First-principles data

LDA on r2SCAN+rVV10 geometries run on T-phase (P42/nmc) HfO2 (101) film with 6 layers of metal ions and vacuum on both sides, indexed on a 3.6 × 3.6 × 5.2 Å cell, with 2 H2O taken up on each face, doped with 1 La for Hf and 1 interstitial H per 45 Å² cell, dopants in the second cation layer at the face with the lower vacuum level before doping (remark: the same calculation in r2SCAN+rVV10 missed its lab check; the doped film is only metastable) finished: segregation energy from the film's middle (negative if favorable) = 0.333 eV per La